Computed values

tetragonal In₃AuBa (space group I4mm) by r2SCAN+rVV10 => mean atomic volume 27 Å³ per atom
monoclinic Ga₂ICl₇ (space group C2) by r2SCAN+D4 => mean atomic volume 32 Å³ per atom